DFT results

compound  space group  case  functional  strain energy Es [meV per atom]  σ (uniaxial, tension positive) [GPa]
Si2GeSn  Pmm2  +3% uniaxial strain parallel to [001]  PET-OMAD-S (machine-learned potential)  4.152  1.971